DFT results

A Fe-on-Al substitution (FeAl) in cubic Ga7AlAs8 [F-43m] (an ordered alloy) was studied in r²SCAN, where its nearest-neighbor Fe-As distance (charge state 0) equals 2.41 angstrom, its Δr(Fe) from the lattice site, q = 0 equals 0.01 angstrom, its nearest-neighbor Fe-As distance (charge state -1) equals 2.41 angstrom and its Δr(Fe) from the lattice site, q = -1 equals 0.02 angstrom.
Interstitial Fe in InAl3As4 [P-43m] (an ordered alloy) was studied in r²SCAN, where its nearest-neighbor Fe-As distance (charge state +2) equals 2.45 angstrom, its nearest-neighbor Fe-As distance (charge state +1) equals 2.37 angstrom and its nearest-neighbor Fe-As distance (charge state 0) equals 2.41 angstrom.